DFT results

La4ZrAs5 (I4, #79)
functional: r2SCAN+rVV10
mean net atomic charge of La from Bader analysis: 1.62 e
mean net atomic charge of Zr from Bader analysis: 1.79 e
mean net atomic charge of As from Bader analysis: -1.65 e

ScCu3 (Pm-3n, #223)
functional: r2SCAN
mean net atomic charge of Sc from Bader analysis: 1.52 e
mean net atomic charge of Cu from Bader analysis: -0.51 e

CoCr3P6Te2O24 (P1)
functional: r2SCAN+U
mean net atomic charge of Co from Bader analysis: 1.47 e
mean net atomic charge of Cr from Bader analysis: 2.02 e
mean net atomic charge of P from Bader analysis: 3.88 e
mean net atomic charge of Te from Bader analysis: 2.19 e
mean net atomic charge of O from Bader analysis: -1.47 e

C7H12AgBrN2O7S (P-1, #2)
functional: r2SCAN+rVV10
mean net atomic charge of Br from Bader analysis: -0.09 e

YHf2In4 (I4/mmm)
functional: r2SCAN
mean net atomic charge of Y from Bader analysis: 1.57 e
mean net atomic charge of Hf from Bader analysis: 0.91 e
mean net atomic charge of In from Bader analysis: -0.85 e

GaVS2 (P-6m2, #187)
functional: r2SCAN
mean net atomic charge of Ga from Bader analysis: 0.37 e
mean net atomic charge of V from Bader analysis: 1.42 e
mean net atomic charge of S from Bader analysis: -0.89 e

Sc3RhSi3 (Pnma, #62)
functional: r2SCAN
mean net atomic charge of Sc from Bader analysis: 1.51 e
mean net atomic charge of Rh from Bader analysis: -1.49 e
mean net atomic charge of Si from Bader analysis: -1.02 e

KAuO2 (Pmmm, #47)
functional: r2SCAN
mean net atomic charge of K from Bader analysis: 0.86 e
mean net atomic charge of Au from Bader analysis: 1.08 e
mean net atomic charge of O from Bader analysis: -0.97 e

TaRuRhIr (Pmmm)
functional: r2SCAN
mean net atomic charge of Ta from Bader analysis: 1.61 e
mean net atomic charge of Ru from Bader analysis: -0.26 e
mean net atomic charge of Rh from Bader analysis: -0.49 e
mean net atomic charge of Ir from Bader analysis: -0.87 e

Ba2MnS3 (Pnma)
functional: r2SCAN+rVV10
mean net atomic charge of Ba from Bader analysis: 1.47 e
mean net atomic charge of Mn from Bader analysis: 1.13 e
mean net atomic charge of S from Bader analysis: -1.35 e

Eu2MgH6 (P-3m1)
functional: r2SCAN
mean net atomic charge of Eu from Bader analysis: 1.41 e
mean net atomic charge of Mg from Bader analysis: 1.65 e
mean net atomic charge of H from Bader analysis: -0.74 e

C16H10AgF6N4O2Sb (P-1)
functional: r2SCAN+rVV10
mean net atomic charge of F from Bader analysis: -0.73 e

Ba2PaPuO6 (P2_1/c, #14)
functional: r2SCAN+U
mean net atomic charge of Ba from Bader analysis: 1.57 e
mean net atomic charge of Pa from Bader analysis: 2.88 e
mean net atomic charge of Pu from Bader analysis: 2.09 e
mean net atomic charge of O from Bader analysis: -1.35 e

TaPd2Cu2 (C2/m)
functional: r2SCAN
mean net atomic charge of Ta from Bader analysis: 1.48 e
mean net atomic charge of Pd from Bader analysis: -0.62 e
mean net atomic charge of Cu from Bader analysis: -0.11 e

RbPaI2Br8 (P-1, #2)
functional: r2SCAN+rVV10
mean net atomic charge of Rb from Bader analysis: 0.86 e
mean net atomic charge of Pa from Bader analysis: 2.42 e
mean net atomic charge of I from Bader analysis: 0.18 e
mean net atomic charge of Br from Bader analysis: -0.45 e

Cs2K12Se7 (P-6)
functional: r2SCAN+rVV10
mean net atomic charge of Cs from Bader analysis: 0.76 e
mean net atomic charge of K from Bader analysis: 0.76 e
mean net atomic charge of Se from Bader analysis: -1.53 e

VF3 (C2/c, #15)
functional: r2SCAN+U
mean net atomic charge of V from Bader analysis: 2.17 e
mean net atomic charge of F from Bader analysis: -0.72 e

MgZnAl3 (P2_1/m, #11)
functional: r2SCAN
mean net atomic charge of Mg from Bader analysis: 1.54 e
mean net atomic charge of Zn from Bader analysis: -1.42 e
mean net atomic charge of Al from Bader analysis: -0.04 e

ZrTi2Al3 (Cmmm)
functional: r2SCAN
mean net atomic charge of Zr from Bader analysis: 0.69 e
mean net atomic charge of Ti from Bader analysis: 0.80 e
mean net atomic charge of Al from Bader analysis: -0.77 e

SrScGa (P4/nmm, #129)
functional: r2SCAN
mean net atomic charge of Sr from Bader analysis: 1.25 e
mean net atomic charge of Sc from Bader analysis: 1.38 e
mean net atomic charge of Ga from Bader analysis: -2.63 e

NpH2Br8 (C2/m, #12)
functional: r2SCAN+rVV10
mean net atomic charge of Np from Bader analysis: 2.10 e
mean net atomic charge of H from Bader analysis: 0.16 e
mean net atomic charge of Br from Bader analysis: -0.30 e

LiPaUSe4 (Imma)
functional: r2SCAN+rVV10
mean net atomic charge of Li from Bader analysis: 0.90 e
mean net atomic charge of Pa from Bader analysis: 2.09 e
mean net atomic charge of U from Bader analysis: 1.86 e
mean net atomic charge of Se from Bader analysis: -1.21 e

ZnGa5Sn (P4/mmm)
functional: r2SCAN
mean net atomic charge of Zn from Bader analysis: 0.11 e
mean net atomic charge of Ga from Bader analysis: -0.04 e
mean net atomic charge of Sn from Bader analysis: 0.12 e

Pd2Au3Sn2 (C2/m, #12)
functional: r2SCAN
mean net atomic charge of Pd from Bader analysis: -0.23 e
mean net atomic charge of Au from Bader analysis: -0.38 e
mean net atomic charge of Sn from Bader analysis: 0.79 e